Simulation summary

Compound & Space group & System & Theory & Remark & Result \\
\hline
NiSi2 & Fm-3m & Re on Ni's site & r²SCAN & - & Re Bader charge -1.17 e; Re site moment, m(Re) 0 Bohr magnetons; closest Re-Si contact 2.41 Å \\
isolated (01-11)-oriented La2O3 film with 6 cation layers, taken from the hexagonal P-3m1 structure & - & 2 O added as peroxide to each face per 55 Å² cell, 2×1, Miller indices referred to a 3.9 × 3.9 × 6.1 Å cell & r2SCAN+rVV10 & not checked against measurements & d_1,2 (cation layers numbered from the surface, mean of both surfaces) 3.037 Å; d_2,3 (cation layers numbered from the surface, mean of both surfaces) 2.984 Å; d_3,4 (cation layers numbered from the surface, mean of both surfaces) 2.960 Å \\
amorphous InGaZnO_x (In/Ga/Zn molar ratio 1/1/2) & - & 12 non-hydroxyl O atoms (those within 4 Å of the defect) at interstitial H (charge +1; as a hydroxyl; nearest metals Ga at 2.5 Å, Zn at 2.6 Å, Ga at 2.7 Å, In at 2.7 Å and In at 2.8 Å) & r²SCAN & not checked against measurements; a learned potential made the glass; includes a lasting rearrangement of the glass; without the cell's charged background, about 0.2 eV higher per unit of positive charge & average initial-state O 1s core-level binding energy shift relative to the same atoms in the defect-free structure 0.24 eV \\
4H-SiC & No. 186 & chlorine atom occupying a carbon lattice site neighboring a nitrogen atom occupying a carbon lattice site, lowest-energy configuration for each charge state & r²SCAN & not checked against measurements & relaxation volume ΔV_rel of the +2 charge state, Fermi energy at the valence band edge 11.9 Å3; relaxation volume of the defect with charge +2, electron chemical potential at the CBM 12.6 Å3; dΔE_f/dε for (001) in-plane biaxial strain (positive in tension), q = +2, εF = 0 at the VBM -384 meV/%; strain derivative of the defect formation energy for uniaxial stress along [100] (tensile strain positive), charge state +2, EF at the VBM, minimum over defect orientations -289 meV/%; formation energy change per unit tensile strain under [100] uniaxial stress, highest value over orientations, q = +2, EF at the valence band maximum -71 meV/% \\
Hf(NMe2)4 adsorbed on bare anatase TiO2(001) & - & adsorbed as the whole molecule, 0.78 per square nanometre & r2SCAN+rVV10 & the real surface's reconstruction is left out; the surface is metastable, as it has a lower form; at best metastable, as a reacted form is lower in r2SCAN+rVV10; a bond of the surface opens & shortest adsorbate–surface Hf–O distance 2.13 Å; shortest adsorbate–surface N–Ti distance 2.05 Å; largest Hf-N bond length change upon adsorption 0.334 Å; largest C-N bond length change upon adsorption 0.040 Å; largest C-H bond length change upon adsorption -0.011 Å \\
θ-Al2O3 & C2/m & Si on Al's site next to Si on Al's site, charge -1, spin 1/2, on the Al site with 4 O at a mean 1.77 Å and the Al site with 6 O at a mean 1.93 Å, about Cs symmetry, nucleus: Al with 4 O at 1.77 to 1.82 Å, 2.72 Å from the atom with the most spin, mean of 2 alike & PBEsol on HSE06 geometries & this charge is never the stable one & ²⁷Al CQ -2.85 MHz; Voronoi atomic spin population ρ 0.145 electrons \\
amorphous InGaZnO_x (In/Ga/Zn molar ratio 2/3/1) & - & Ga atom (bonded to 4 O; 3.55 Å from the defect) at an O vacancy holding one H (charge +1; as H on metal; the missing O was bonded to 2 In and 2 Ga; nearest metals Ga at 1.9 Å, In at 2.3 Å, Ga at 2.5 Å, In at 2.8 Å and Ga at 3.6 Å) & LAK on r2SCAN geometries & such values missed their lab check; a learned potential made the glass & ⁷¹Ga quadrupolar coupling constant C_Q -17.4 MHz \\
bare Si0.5Ge0.5(100) slab with surface dimers buckled in a p(2 × 2) pattern & - & Cl atom (bonded to Zr; one of 2 alike) of intact adsorbed ZrCl4, adsorbed at an areal density of 0.82/nm² & PBEsol ΔSCF on r2SCAN+rVV10 geometries & its lab check passed, but had no case like this; one random arrangement of the alloy & Cl 2p3/2 binding energy (referenced to the vacuum level of the adsorbate-free surface, calibrated to one measured line) 203.41 eV \\
(101) surface of α-cristobalite SiO2 with 4.9 Q³ silanols per nm² & - & reaction O-H* + SiMe4 → O-SiMe3* + CH4 (first ligand exchange), 1.63 nm² surface cell & HSE06-D3(BJ)//r2SCAN+rVV10 with a CCSD(T) cluster correction & r2SCAN+rVV10 missed its lab check on barriers & ΔE‡ relative to the adsorbed reactants 2.01 eV; ETS relative to the separated reactants 1.55 eV; Ea,rev (from adsorbed products) 3.43 eV; overall barrier Eb (biggest climb from any state to a downstream state, up to and including desorption) 2.01 eV \\
amorphous In-Zn oxide (In:Zn = 2:1) & - & O atom (bonded to 4 In; 3.71 Å from the defect) at interstitial H (charge +1; as a hydroxyl; nearest metals In at 2.7 Å, In at 2.8 Å, Zn at 2.8 Å, In at 2.9 Å and In at 3.1 Å) & r²SCAN & such values missed their lab check; a learned potential made the glass; the sign means little, as η is near 1 & ¹⁷O NMR quadrupolar coupling parameter C_Q 1.76 MHz; EFG asymmetry parameter η 1 \\
CoAl & Pm-3m & Br trapped at a vacancy of Al, Br next to 8 Co and 6 Al, including the vacancy's formation, Br taken from Br2 gas, removed Al referred to the pure element & RPBE on rescaled r2SCAN geometries & not checked against measurements; run without spin, though r2SCAN would give the crystal moments & E_sol (no ZPE) 5.52 eV; solution energy E_sol with r²SCAN ZPE 5.53 eV \\
β-Si3N4(0001) with NH2 and NH coverages of 6.0 and 6.0 nm⁻² & - & band of the rock of NH2 bonded to Si (the lower in wavenumber of 2 such; 2 modes per cell) at the reacting site after the step N-H* + MoF6 → N-MoF5* + HF, 1.5 nm² supercell & r2SCAN+rVV10 & such values missed their lab check in r2SCAN+rVV10; other bonds also changed, which the equation doesn't show; the product may have lower forms & lowest harmonic frequency in the band 806 cm^-1; harmonic wave number of the uppermost mode in the band 839 cm^-1 \\
water attack on the Si-O linkage in the SiF3-OSiH3 cluster (a model of SiO2), assisted by acetic acid, in aqueous solution & - & 3 added explicit waters, c(etchant) = 1 mol/L, along the associative path & LC-ωPBE-D3(BJ)/SMD//B3LYP-D4 & this method missed its lab check; no saddle was found, so a constrained structure stands in for it & ΔG‡(TS1) vs. separated reactants (Si–O formation, 25 °C) 28.0 kJ mol⁻¹ \\
MoF5* → MoF4* + F* on Mo(110) precovered with 10.7 H/nm² & - & 1.12 nm² surface supercell & harmonic transition-state theory on r2SCAN+rVV10//rev-vdW-DF2 & the same calculation in rev-vdW-DF2 missed its lab check on clean surfaces' barriers; an adsorbed state may be short-lived; may be too fast, as any rise to the separated fragments isn't counted & log10(kf/s⁻¹) at 200 °C 11.1; log10(kf/s⁻¹) at 300 °C 11.4; log10(kf/s⁻¹) at 400 °C 11.5 \\
surface reaction NiCl* + H* → Ni* + HCl* on the Al-terminated Ni2Al3(10-11) surface & - & - & rev-vdW-DF2 & this method puts whole depositions too far uphill & ΔrE for separately adsorbed species 2.36 eV \\
antiferrodistortive SrTiO3 & - & molybdenum atom occupying a titanium lattice site, net spin moment: 1 μB for charge +1, 2 μB for charge 0 & DD-r2SCAN & the carrier changes its orbital on the way; depends on the cell's size; may include a distortion of the host itself; from an extrapolated curve; such barriers missed their lab check, and real ones can be far lower & classical hole capture barrier at charge 0 from the configuration coordinate diagram 1.11 eV \\
adsorbed CH2 on the Si-terminated (10-12) surface of NbSi2 at a preadsorbed Si coverage of 11.7 atoms nm⁻² & - & 1.53 nm² surface supercell & RPBE//rev-vdW-DF2 & the same calculation in rev-vdW-DF2 missed its lab check on clean surfaces; the layer has a lower arrangement that the search missed & energy of formation from CH4(g) and H2(g) 0.41 eV; change in E_ads with respect to the pristine surface (positive = less strongly bound) -0.50 eV \\
hydrogenated silicon-rich silicon nitride (SRN, a-SiN:H, H atomic fraction 13%) represented by Si52N56H16 & - & reaction Si-N + HCl → Si-Cl + H-N of one molecule with one Si-N bond, one representative bond, d(Si–N) = 1.71 Å, forming ∠Si–N–Si = 105° and 117°, attacked Si bound to 4 N, leaving N to 3 Si & transition-state theory on r2SCAN+rVV10 & not checked against measurements; the glass is a bond-switching model; may be several orders of magnitude too high; the attacked bond doesn't fully break; no tunnelling or back reaction & log₁₀ of the elementary-step rate constant in s⁻¹ once the molecule has reached the bond, at 25 °C -26.2; decadic logarithm of the rate in s⁻¹, normalised per bond, with the dissolved molecules in equilibrium with 1 bar of gas at 25 °C -32.9 \\
solution-phase reaction CH3C(O)OOH + SiF3(SiH2CH3) → CH3COOH + SiF3(OSiH2CH3) (solvent: water) & - & 1 M undissociated species in pure water, implicit solvent only & ωB97M-V/SMD//B3LYP-D4 & checked against only a few measurements & Gibbs free energy of reaction at 25 °C -548.9 kJ mol⁻¹; electronic reaction energy -557.1 kJ mol⁻¹ \\
a free-standing (100) film of 6 cation layers cut from polar orthorhombic (Pca21) HfO2 & - & polar axis c, with 1 × (3 O replaced by 2 N) on each face per 25 Å² cell & one-shot HSE06 on r2SCAN+rVV10 orbitals and geometries & not checked against measurements; the k-mesh can miss a band edge & χ (bulk CBM, two-surface average) 2.76 eV \\
amorphous In-Zn-O with In:Zn = 5:1 & - & Zn atom (bonded to 4 O; 3.48 Å from the defect) at an O vacancy holding one H (charge -1; as H on metal; the missing O was bonded to 3 In; nearest metals In at 1.9 Å, In at 2.0 Å, In at 3.4 Å, In at 3.5 Å and Zn at 3.5 Å) & LAK on r2SCAN geometries & such values missed their lab check; a learned potential made the glass; it may ionize in a larger cell; metals trap two of the electrons, and in HSE06 such forms are almost never as stable as charge +1 & ⁶⁷Zn quadrupole coupling C_Q (eQV_zz/h) 25.1 MHz \\
methylated silica glass (SiCOH) with three Si atoms per methyl group (simulation cell Si30C10O55H30) & - & reaction Si-O + H2S → Si-SH + H-O of one molecule with one Si-O bond, for one representative 1.62 Å Si–O bond, attacked Si coordinated by 4 O, leaving O by 2 Si, Si–O–Si angle 137° & transition-state theory on r2SCAN+rVV10 & not checked against measurements; the glass is a bond-switching model; rough, as the saddle's unstable mode wasn't resolved; the attacked bond doesn't fully break; no tunnelling or back reaction & log10 of the frequency factor in s⁻¹ at 900 °C, zero-point term included 11.9 \\
amorphous In-Zn oxide (In:Zn = 1:3) & - & O atom (bonded to 1 In and 3 Zn at 1.98 to 2.13 Å), defect-free, quenched sample 5 & LAK on r2SCAN geometries & such values missed their lab check; a learned potential made the glass & ¹⁷O NMR quadrupolar coupling parameter C_Q -3.52 MHz \\
amorphous In-Ga oxide (In:Ga = 1:1) & - & O atom (neighbours Ga at 2.01 Å (which has 5 O), In at 2.16 Å (5 O), In at 2.24 Å (4 O), In at 2.34 Å (6 O); 2.62 Å from the defect) at an O vacancy (charge +2; the missing O was bonded to 2 In and 1 Ga; nearest metals In at 2.3 Å, In at 2.4 Å, Ga at 3.3 Å, In at 3.4 Å and In at 3.6 Å) & r²SCAN & not checked against measurements; a learned potential made the glass; without the cell's charged background, about 0.2 eV higher per unit of positive charge; with the core hole its sign may differ & O 1s binding energy shift without final-state effects, relative to the O average in the defect-free film 1.22 eV; initial-state contribution to the O 1s binding energy shift, referenced to the same atom with no defect present 0.66 eV \\